DFT results

| Crystal | Space group | System | Theory | Remark | net unpaired spin inside the atomic Voronoi polyhedron [electrons] |
|---|---|---|---|---|---|
| baddeleyite (zirconia) | - | F_O-Nb_Zr associate, charge 0, spin 1, on the O site with 3 Zr at a mean 2.09 Å, about C1 symmetry, nucleus: Nb with 6 O at 2.09 to 2.28 Å and 1 F at 2.22 Å, part of the defect and with the most spin | DD-PBE0 on HSE06 geometries | - | 1.482 |
| zincblende gallium phosphide | - | Si_Ga-Si_Ga associate, charge +1, spin 1/2, about C2v symmetry, nucleus: Ga with 4 P at 2.35 to 2.37 Å, 7.66 Å from the atom with the most spin, mean of 2 alike | PBEsol on HSE06 geometries | - | 0.017 |
| m-hafnium oxide | - | S_O-V_O associate, charge +1, spin 1/2, on the O site with 3 Hf at a mean 2.08 Å and the O site with 3 Hf at a mean 2.08 Å, about C1 symmetry, nucleus: Hf with 6 O at 2.03 to 2.28 Å and 1 S at 2.50 Å, 5.95 Å from the atom with the most spin | r²SCAN on HSE06 geometries | - | 0.027 |
| diamond-cubic Ge | Fd-3m | vacancy of Ge next to interstitial F, at the measured lattice, charge 0, spin 1/2, about Cs symmetry, nucleus: Ge with 4 Ge at 2.43 to 2.45 Å, 2.43 Å from the atom with the most spin | DD-PBE0 on HSE06 geometries | sensitive to the k-mesh | 0.054 |
| 3C-silicon carbide | - | Mg_Si center, 3C polytype, charge -1, spin 1/2, about C3v symmetry, nucleus: Si with 4 C at 1.88 to 1.89 Å, 3.38 Å from the atom with the most spin, mean of 3 alike | DD-PBE0 on HSE06 geometries | - | -0.001 |